Simulation summary

| Crystal | Symmetry | Case | Theory | Remark | Result | expt. |
|---|---|---|---|---|---|---|
| InAl2 | I4/mmm | - | HSEsol | - | calculated bandgap energy 0.00 eV | - |
| LaBi2O4Br | P4/mmm | - | r²SCAN | - | static k value 32.6 | - |
| rhombohedral RbSnSb | R3m, No. 160 | - | mBEEF | - | mean atomic volume 39.9 Å3/atom | - |
| tetragonal Ta2W2Cu | I4/mmm, No. 139 | - | MACE-MPA-0 (machine-learned potential) | without LO-TO splitting | highest-frequency Γ mode without LO–TO splitting 164 cm-1 | - |
| tetragonal Ca2GeTe2F2 | P-4m2, No. 115 | - | HSE | - | mean atomic volume 23.6 Å3/atom | - |
| Zn2ScPd2 | C2/m | - | DFT-LDA | - | E_form -0.65 eV/atom | - |
| VMoSi2C4 | P3m1 | at 4 GPa | r²SCAN | - | minimum optical phonon frequency ω_min at the Γ point (imaginary modes negative) 87.63 cm-1 | - |
| monoclinic Ba4P2FBr | P2/m, No. 10 | - | GGA-PBEsol | - | minimum optical phonon frequency ω_min at the Γ point (imaginary modes negative) -86.95 cm-1 | - |
| trigonal V6CN5 | P-3m1, No. 164 | - | DFT-LDA | - | E_form -1.25 eV/atom | - |
| orthorhombic YNiB2 | Amm2, No. 38 | - | OFR2 | - | mean atomic volume 13.5 Å3/atom | - |
| 1T-Gd2CCl2 | - | - | r2SCAN+D3(BJ) | - | maximum local spin moment 6.993 μB | - |
| tetragonal ditungsten boride | I4/mcm, No. 140 | uniaxial [100] strain of +4.5% | PET-OMAD-S (machine-learned potential) | - | strain energy Es 28.31 meV atom⁻¹; σ (uniaxial, tension positive) 16.30 GPa | - |
| trigonal B3P2Sb | P3m1, No. 156 | +0.75% biaxial strain parallel to (0001) | AM05 | - | strain energy Es 1.618 meV atom⁻¹; average in-plane normal stress (+ tensile, − compressive) 2.590 GPa | - |
| tetragonal ScGaAlN3 | I4mm, No. 107 | pressure: 16 GPa | r²SCAN | - | unit cell dimension a 2.991 angstrom; lattice parameter c 12.41 angstrom; D_calc 5.492 g/cm³; nearest-neighbor distance averaged over all atoms 1.999 angstrom; shortest bond length from Sc to its first coordination sphere 2.116 angstrom; longest Sc–neighbour distance in the first coordination sphere 2.159 angstrom | - |
| monoclinic Al2STeSe | Cc, No. 9 | - | WC | doubtful: it includes the strain energy of another functional's geometry | formation energy referenced to the Imm2 phases of Al2SSe2 and Al2STe2 8.286 meV atom⁻¹ | - |
| trigonal ordered GaP0.75As0.25 | P3m1, No. 156 | - | r²SCAN | - | mean atomic volume 20.9 Å3/atom | - |
| rhombohedral CsYS2 | R-3m, No. 166 | - | GGA-PBEsol | - | E_form -1.92 eV/atom | - |
| NiAs-type magnesium telluride | - | (0001)-plane biaxial strain: +1.5%, cell clamped out of plane | r2SCAN+D3(BJ)-ATM | - | calculated bandgap energy 1.33 eV | unstrained MgTe (zincblende, F-43m): band gap = 3.4 eV (direct, low temperature) |
| A15 Mo3Ge | Pm-3n | - | HSE | - | mean density of states in a window of roughly ±0.4 eV centred on EF 0.399 states/eV per atom | - |
| cubic Mn7Pd | Im-3m, No. 229 | - | HSE | - | E_form 0.03 eV/atom | - |
| cubic TaRh2Zn | Fm-3m, No. 225 | - | rev-vdW-DF2 | - | mean density of states in a window of roughly ±0.2 eV centred on EF 0.752 states/eV per atom; Fermi velocity averaged over the Fermi surface 2.936 10⁵ m/s | - |
| TiHf3Mo2C3 | P3m1 | - | MACE-MPA-0 (machine-learned potential) | - | minimum optical phonon frequency ω_min at the Γ point (imaginary modes negative) 23.50 cm-1 | - |
| wurtzite-derived magnesium germanium nitride | - | - | GGA-PBEsol | - | average ε∞ 5.056; mean long-wavelength refractive index 2.249 | - |
| orthorhombic WIr5 | Cmmm, No. 65 | - | DFT-LDA | - | E_form -0.22 eV/atom | - |